{"compound": "LaRhGe3", "space_group": "I4mm, tetragonal", "system": "(100) slab, 4.4-Å-thick slab", "method": "r2SCAN", "D(E) averaged from about 0.2 eV below to about 0.2 eV above E_F [states/eV per atom]": 0.639}
{"compound": "MnP-type CoP", "system": "(100) slab, 7.5-Å-thick slab", "method": "PBEsol", "D(E) averaged from about 0.2 eV below to about 0.2 eV above E_F [states/eV per atom]": 0.645}
{"compound": "AlNbN2", "space_group": "R-3m", "method": "r2SCAN+rVV10", "D(E) averaged from about 0.2 eV below to about 0.2 eV above E_F [states/eV per atom]": 0.215}
{"compound": "TaMo", "system": "(010) surface slab, film thickness ~9 Å, {110}-oriented with respect to the parent cubic axes, Nb in place of the outermost Ta", "method": "PBE", "D(E) averaged from about 0.2 eV below to about 0.2 eV above E_F [states/eV per atom]": 0.841}
{"compound": "CsCl-type ScAg", "system": "(110) slab, 12.0-Å-thick slab", "method": "PBEsol", "D(E) averaged from about 0.2 eV below to about 0.2 eV above E_F [states/eV per atom]": 0.951}
{"compound": "Nb5CN4", "space_group": "I4/m, tetragonal", "method": "PBE", "D(E) averaged from about 0.2 eV below to about 0.2 eV above E_F [states/eV per atom]": 0.388}
{"compound": "TiMoSi2", "space_group": "P21/m, monoclinic", "system": "(010) slab, 9.9-Å-thick slab", "method": "PBEsol", "D(E) averaged from about 0.2 eV below to about 0.2 eV above E_F [states/eV per atom]": 0.670}
{"compound": "CoNiAs2", "space_group": "P-3m1", "system": "(11-20) surface, 7.2 Å film", "method": "r2SCAN", "D(E) averaged from about 0.2 eV below to about 0.2 eV above E_F [states/eV per atom]": 0.557}
{"compound": "RhPd", "space_group": "P4/mmm, tetragonal", "method": "PBE", "D(E) averaged from about 0.2 eV below to about 0.2 eV above E_F [states/eV per atom]": 1.759, "average v_F [10⁵ m/s]": 3.552}
{"compound": "TiVTe4", "space_group": "P2/m", "method": "LDA", "D(E) averaged from about 0.2 eV below to about 0.2 eV above E_F [states/eV per atom]": 0.680, "spin polarisation of the electronic states near the Fermi level [%]": 32.96, "largest on-site spin moment [μB]": 0.947}
{"compound": "orthorhombic PtSi", "system": "(001) slab, 8.9-Å-thick slab", "method": "r2SCAN", "D(E) averaged from about 0.2 eV below to about 0.2 eV above E_F [states/eV per atom]": 0.353}
{"compound": "HfReS2Te2", "space_group": "Imm2, orthorhombic", "system": "(110) slab, 15.8-Å-thick slab", "method": "WC", "D(E) averaged from about 0.2 eV below to about 0.2 eV above E_F [states/eV per atom]": 0.344}
{"compound": "TiNbO4", "space_group": "I-4m2, tetragonal", "system": "(100) slab, 5.9-Å-thick slab", "method": "PBEsol", "D(E) averaged from about 0.2 eV below to about 0.2 eV above E_F [states/eV per atom]": 0.345, "spin polarisation of the electronic states near the Fermi level [%]": 24.28, "largest on-site spin moment [μB]": 0.390}
{"compound": "Co2NiSi6", "space_group": "P-3m1, trigonal", "method": "r2SCAN", "D(E) averaged from about 0.2 eV below to about 0.2 eV above E_F [states/eV per atom]": 0.209}
{"compound": "PdNiGe2", "space_group": "Pmn21", "system": "(100) surface, 5.2 Å film", "method": "PBEsol", "D(E) averaged from about 0.2 eV below to about 0.2 eV above E_F [states/eV per atom]": 0.433}
{"compound": "TiNbC2", "space_group": "R-3m, rhombohedral", "method": "PBEsol", "D(E) averaged from about 0.2 eV below to about 0.2 eV above E_F [states/eV per atom]": 0.316, "average v_F [10⁵ m/s]": 6.151}